According to PBEsol, CsVCl₃ (cesium vanadium trichloride) [P6₃/mmc, hexagonal] (remark: doubtful: the run may have ended in a false, metastable or unconverged electronic or spin state) has a largest single-site spin moment (m_max) of 1.866 μ_B. Experimentally, it has an ordered moment of 1.9 μB (CsNiCl3 type, single crystal, for V, extrapolated to 0 K).
At the PBEsol level, CsCrSb₂S₇ [C2, monoclinic] (120° magnetic spiral) shows a largest single-site spin moment (m_max) of 2.518 μ_B and a total energy with respect to the solution started from parallel spins of 0.749 meV per Cr atom.
At the HSE12 level, MgV₂ZrO₆ [R3, rhombohedral] (ferromagnetic (101̄0) planes stacked antiferromagnetically) shows a largest single-site spin moment (m_max) of 1.844 μ_B.
At the TPSS level, Fe₂P₂O₇ (ferrous pyrophosphate) [C2/m, monoclinic] (ε = +1% along [010], all other strain components zero) shows a largest single-site spin moment (m_max) of 3.628 μ_B.
According to TM, RbCoO₆Br [P312, trigonal] (constrained to the RbCoO₆I lattice) has a largest single-site spin moment (m_max) of 0.638 μ_B.
According to mBJ, Cs₂NaFeClF₅ [I4mm, tetragonal] has a largest single-site spin moment (m_max) of 4.237 μ_B.
At the r²SCAN level, BeMnTe₂ [I4̄2d, tetragonal] (constrained to the BeZnTe₂ lattice) shows a largest single-site spin moment (m_max) of 4.374 μ_B.
According to rVV10, C₁₀H₂CuF₁₂O₄ [P1̄, triclinic] (at p = 1 GPa) has a largest single-site spin moment (m_max) of 0.592 μ_B.
According to HSE06, VPtS₃Se [Pm, monoclinic] has a largest single-site spin moment (m_max) of 1.247 μ_B.
At the LDA level, Sc₄CoCu₃ [P4/mmm, tetragonal] (remark: doubtful) shows a largest single-site spin moment (m_max) of 0.000 μ_B.
According to SCAN+rVV10, TiWAl10 [P312] (+1.5% biaxial strain in the (0001) plane, other dimensions held) (remark: doubtful) has a largest single-site spin moment (m_max) of 0.740 μ_B.
At the OFR2 level, H₄CrO₂Cl₂ [C2/m, monoclinic] (ferromagnetic alignment) (remark: doubtful: the cell isn't fully relaxed) shows a largest single-site spin moment (m_max) of 3.673 μ_B.
According to HSE06, Ca2CoO3 [C2/m] (remark: not the ground state) has a largest single-site spin moment (m_max) of 2.690 μ_B.
At the r²SCAN level, BiFe₂F₉ [P321, trigonal] (constrained to the BiCo₂F₉ lattice) shows a largest single-site spin moment (m_max) of 4.293 μ_B.
According to PBEsol, CsCr₅Se₈ [C2/m, monoclinic] (at p = 0.5 GPa) has a largest single-site spin moment (m_max) of 2.948 μ_B.
At the r²SCAN level, V₄HgO₁₀ [Amm2, orthorhombic] (constrained to the V₄ZnO₁₀ lattice) shows a largest single-site spin moment (m_max) of 0.686 μ_B.
According to HSE06+D3(BJ), VPt2S2Se4 [P3m1] (spins alternating (0001) planes) has a largest single-site spin moment (m_max) of 1.436 μ_B.
At the r²SCAN level, Pd3Co2AgIn2 [R3m] shows a largest single-site spin moment (m_max) of 2.155 μ_B.
According to HSE03, WCr₂PtC [P4/mmm, tetragonal] (constrained to the WCr₂PtN lattice) has a largest single-site spin moment (m_max) of 2.598 μ_B.
According to PBEsol, SnReF₆ [R3̄, rhombohedral] (constrained to the PbReF₆ lattice) has a largest single-site spin moment (m_max) of 2.340 μ_B.
According to TASK, CrO (chromium(II) oxide) [P4₂/mmc, tetragonal] (-0.8% equibiaxial strain in (001)) has a largest single-site spin moment (m_max) of 3.555 μ_B.
According to r²SCAN, CsNiO₂ [Cmcm, orthorhombic] (ferromagnetic order) has a largest single-site spin moment (m_max) of 0.632 μ_B.
According to HSE06, Sr₃FeNb₂O₉ [P3̄m1, trigonal] has a largest single-site spin moment (m_max) of 3.623 μ_B.
At the sX-LDA level, GeTiSe₃ [R3̄, rhombohedral] (at p = 4.5 GPa) (remark: doubtful: a missing or small moment may come from starting with too little spin, or none) shows a largest single-site spin moment (m_max) of 0.002 μ_B.
According to HSE06, Sr₂FeTaO₆ [P4/mmm, tetragonal] (+3% equibiaxial strain in (001)) has a largest single-site spin moment (m_max) of 4.254 μ_B.
At the N12 level, Mn₂CoAl [F4̄3m, cubic] (-0.75% equibiaxial strain in (110)) (remark: doubtful) shows a largest single-site spin moment (m_max) of 2.089 μ_B, a strain energy of 1.872 meV atom⁻¹ and an average of the two in-plane principal stresses (tension taken as positive) of -3.431 GPa.
According to PBEsol+SOC, KCo₂S₂ [I4/mmm, tetragonal] (remark: doubtful: the result may owe much to the strain of another method's geometry) has a largest single-site spin moment (m_max) of 1.758 μ_B.
At the HSE06 level, Rb2MnBr4 [Fmmm] (-1% uniaxial strain along [001]) shows a largest single-site spin moment (m_max) of 4.510 μ_B.
According to MS-PBEl, KNdO₂ [R3̄m, rhombohedral] (+1.5% equibiaxial strain in (101̄0), other strain components zero) has a largest single-site spin moment (m_max) of 2.657 μ_B.
At the r2SCANh level, ZnMn₂TiO₆ [R3, rhombohedral] shows a largest single-site spin moment (m_max) of 4.478 μ_B.
At the r²SCAN level, MnFe₃S₄ [P4̄2m, tetragonal] (constrained to the MnFe₃Se₄ lattice) shows a largest single-site spin moment (m_max) of 3.704 μ_B.
According to PBEsol+SOC, NaTi₂Cl₆ [P3̄1m, trigonal] has a largest single-site spin moment (m_max) of 1.205 μ_B and a largest absolute orbital contribution to an atom's magnetic moment of 0.030 μ_B.